We ran PBEsol + non-self-consistent spin-orbit coupling on rescaled r2SCAN geometries on a free-standing 3 nm thick (100) film of Mo (space group Im-3m) (19 atomic layers) and found that its DOS at E_F is 0.608 states/(eV atom).
When gaseous SnH2Me2 (name: dihydridodimethyltin) is calculated with PBE0-D3(BJ)//ωB97X-D3(BJ) (remark: not checked against measurements), the ionization energy without geometry relaxation is 9.97 eV and the adiabatic ionization potential is 9.05 eV.
When the aqueous equilibrium C6H5O2⁻ ⇌ C6H4O2²⁻ + H⁺ (ligand, in any protonation state: catecholate) is calculated with ωB97M-V/C-PCM//B3LYP-D4 with no outer waters and a literature proton hydration energy (remark: the same calculation in ωB97M-V/SMD missed its lab check), the acidity constant pK_a at 25 °C is 28.1.
We ran HSE06 ΔSCF on r2SCAN geometries on Ga on Zr's site in monoclinic ZrO2 (space group P21/c) (charge -1, atom: O with 1 Ga at 2.11 Å and 3 Zr at 2.14 to 2.29 Å, 2.1 Å from the defect) (remark: such values missed their lab check) and found that its O 1s core-level shift relative to the same site in the perfect crystal is -0.50 eV and its O 1s BE shift referenced to the mean over O sites in the pristine host is -0.25 eV.
We ran PBEsol ΔSCF on r2SCAN+rVV10 geometries on a C atom (in C10H14IrO4; bonded to H and 2 C; one of 2 alike) of the adsorbed product of the step Si-H* + Ir(acac)3 → Si-Ir(acac)2* + Hacac on Si(100)-(2×1), with one H on each dimer atom (coverage 0.85 per nm²) (remark: not checked against measurements; the product may have lower forms) and found that its core-level C 1s binding-energy shift (relative to C bonded to H and 2 C in gaseous Ir(acac)3) is -0.19 eV.
We ran HSE06-D3(BJ)//r2SCAN+rVV10 on the reaction O-H* + Ru(tmm)(CO)3 → O-Ru(CO)3(tmm·H)* (Ru(tmm)(CO)3 = tricarbonyl(trimethylenemethane)ruthenium) at a full inhibitor layer of CF3COOH (bound by CF3COOH + OH* → C2O2F3* + H2O; 3.4 per nm²) on a-SiO2 with an OH site density of 4.1 sites/nm² (1.45 nm² supercell) (remark: not checked against measurements; one patch of a glass that a learned potential made; the slab has a lower form) and found that its E(adsorbed products) − E(separated reactants) is 1.25 eV.
We ran LDA on Lu-doped wurtzite AlN with Lu on 8.33% of cation sites ((0001) film, in-plane biaxial strain -2%, a single quasi-random Al44Lu4N48 configuration) (remark: not checked against measurements) and found that its piezoelectrically stiffened longitudinal sound velocity along the c axis is 9.59 km s⁻¹.
We ran PBEsol ΔSCF on r2SCAN+rVV10 geometries on a Si atom (in C6H15O3Si; bonded to 3 O, and to O of the surface) of reacted Si(OEt)4 (split into C6H15O3Si (on O and Zn) and C2H5O (on Zn)) on bare a-InGaZnO4 (coverage 0.86 × 10¹⁴ cm⁻²) (remark: not checked against measurements; one small patch, and a learned potential made the glass; other products may be lower) and found that its core-level Si 2p3/2 binding-energy shift (relative to Si bonded to 4 O in gaseous Si(OEt)4) is 0.63 eV.
When the reaction Sc(CH3)Cl2* + H* → ScCl2* + CH4* on the Al/Sc-terminated Al3Sc(111) surface is calculated with RPBE//rev-vdW-DF2 (remark: this method puts whole depositions too far uphill), the reaction energy E_rxn, non-interacting separate adsorbates is -0.25 eV.
We ran PBE0-D3(BJ)/SMD//B3LYP-D4 on Y–O bond cleavage in Y(OH)F(H2O)-OY(OH)2(H2O) (a cluster model of Y2O3) by HCl in aqueous solution (1 M pre-complexed etchant, +3 explicit H2O, new metal-ligand bond forms first) (remark: this method missed its lab check; the change with temperature is unreliable; the metal has fewer neighbors than in many solids, so may react far more easily than its film; the metal may hold too few waters; ωB97M-V's barriers on metals are below measured ones; forms with a further bridge, which can be much lower, were left out) and found that its log10 of the pseudo-first-order Eyring rate constant per bond in s⁻¹ at 80 °C and 1 mol/L preassociated etchant is 6.7.
We ran rev-vdW-DF2//r2SCAN+rVV10 on the reaction Hf* + 4 Cl* + 2 CH3CN(g) → Hf vacancy + HfCl4(CH3CN)2(g) at a top Hf atom (originally bonded to 4 O and 3 Cl) on chlorinated monoclinic HfO2(-111), with 9.2 Cl per nm² (1.31 nm² cell) (remark: not checked against measurements; includes the strain of a crowded layer; may include a rearrangement of the surface) and found that its ΔE_rxn per atom removed (overall reaction) is -0.43 eV.
When hydrogen in an interstitial position neighboring nitrogen incorporated on the arsenic sublattice in zinc-blende gallium arsenide (charge +1, C3v symmetry, local vibrational mode: the highest of 4, mainly a stretch of N-H) is calculated with PBEsol at r2SCAN's lattice, the harmonic vibrational frequency (64-site supercell, single k-point) is 3231 cm-1.